Sc2PbS4 [Pnma] / PBE / harmonic mean of the directional hole effective masses 0.642 m₀
MgCdZn2O4 [Pm], +2% [001] uniaxial strain, lateral dimensions fixed / PBE+D3 / harmonic mean of the directional hole effective masses 0.521 m₀
GaAlO3 [Cm], +2% biaxial strain in the (100) plane / PBEsol / harmonic mean of the directional hole effective masses 3.640 m₀ / E(ε) − E(0) 6.278 meV/atom / avg. in-plane stress (+ = tension) 5.149 GPa
BiSeI [Pnma], +1.6% strain applied along the [010] axis / PBE+D3(BJ) (remark: doubtful) / harmonic mean of the directional hole effective masses 0.714 m₀